- GaFe7 (I4/mmm, No. 139), (110)-plane biaxial strain: -1.5%: DFT (r2SCAN) lattice constant a 4.081 Å, unit-cell parameter c 11.34 Å, theoretical density 8.104 g/cc, average nearest-neighbor distance ⟨dNN⟩ 2.470 Å, shortest bond length from Fe to its first coordination sphere 2.458 Å, maximum distance from Fe to its first-shell neighbors 2.940 Å
- InV4SiC2 (P-6m2, No. 187), same cell size and shape as V4InGaC2: DFT (r2SCAN) phonon-limited in-plane resistivity ρab at 300 K 26.70 micro-ohm cm, phonon-limited electrical resistivity ρc at 300 K 143.3 micro-ohm cm, EPC constant λ 0.384, 300 K electron mean free path 4.198 nm
- chalcopyrite-type CuPN2, under uniaxial strain of +0.8% in the [001] direction: DFT (r2SCAN) strain energy per atom 0.386 meV atom⁻¹, longitudinal stress in uniaxial tension (+) or compression (−) 1.805 GPa
- VMgAsO2F8 (Cm, No. 8): PET-OMat-S+D3(BJ) (machine-learned potential) B0 27 GPa